Computed values

## Pb$_6$S$_5$Se(10-10) surface in P-3m1, no. 164, thickness t = 3.6 Å
DFT-PBEsol results
ionization potential: 4.55 eV